Task: estimate the r2SCAN + dilute-defect thermodynamics result for rhodium silicide in Pnma (0.2 atomic percent excess rhodium) (remark: this method missed its lab check on diffusion in compounds; a lower path may exist).
Answer: sum of effective vacancy formation and migration energies for Rh vacancy diffusion along b at 300 °C 6.60 eV, Q_eff ∥ b (300 °C, Rh antisite-vacancy pair, formation + migration) 0.83 eV, Q_eff ∥ b (300 °C, Si antisite-vacancy pair, formation + migration) 12.13 eV and effective Ea of diffusion by the divacancy mechanism at 300 °C, b direction, sum of formation and migration energies 4.96 eV

Q: What does LDA give for Sc-substituted wurtzite GaN (50% of all cation sites) with neighboring c-plane cation layers filled one by one (unstressed, Ga₂₄Sc₂₄N₄₈ simulation cell, polarization switching of 48 f.u. along the lowest unconstrained path identified) (remark: not checked against measurements)?
A: The barrier height for polarization switching is 74.6 meV per formula unit.

Task: estimate the CCSD(T)//ωB97X-D3(BJ) result for the gas-phase electron-impact dissociative ionization AlCl₂(NSi₂H₆) + e⁻ → AlCl(NSi₂H₆)⁺ (rearranged) + Cl + 2e⁻ (remark: not checked against measurements).
Answer: 0 K thermochemical threshold energy 11.88 eV

Task: estimate the optB88-vdW//r2SCAN+rVV10 result for WCl5 adsorbed on a full inhibitor layer of bis(dimethylamino)dimethylsilane (bound by SiMe2(NMe2)2 + H* → SiC4H12N* + C2H7N; 2.1 per nm²) on amorphous SiO₂ surface bearing 4.1 OH groups per nm² (1.45 nm² supercell) (remark: not checked against measurements; one patch of a glass that a learned potential made; the slab has a lower form).
Answer: energy change on adsorption of the intact molecule (negative if bound) -1.13 eV

Task: estimate the rev-vdW-DF2 result for a layer of atomic H on the Al/Sc-terminated Al3Sc(111) surface (H coverage of 10.3 atoms/nm²) (remark: this method missed its lab check on pure metals).
Answer: mean adsorption energy per H atom (H taken from gaseous ½ H2, negative if exothermic) -0.27 eV

Task: estimate the PBEsol + Boltzmann transport result for hexagonal tantalum disilicide (remark: the same calculation in r2SCAN missed its lab check).
Answer: ρph along the a axis at 373 K 52.9 micro-ohm cm, phonon-limited electrical resistivity along c at 373 K 29.6 micro-ohm cm and directionally averaged electron-phonon resistivity at 373 K 41.9 micro-ohm cm

Task: estimate the scalar-relativistic r2SCAN result for the Cl–V pair (neutral atoms, isolated) (lowest electronic state found, head-on collision, vs. center-of-mass energy) (remark: not checked against measurements).
Answer: apsis of the collision at 1000 eV 0.4684 Å and apsis of the collision at 3000 eV 0.3079 Å

Task: estimate the r2SCAN on r2SCAN+rVV10 geometries result for an O atom (bonded to Ru) of intact adsorbed RuO4 on bare amorphous InGaZnO4 (coverage 0.86 per nm²) (remark: one small patch, and a learned potential made the glass; less sure, as electrons probably drifted into a level that the hole pulls down).
Answer: Bader charge of O with the core hole (hole charge included) -0.36 e and gain in QTAIM electron population of the adsorbate due to the core hole (exaggerates the charge transfer) 0.69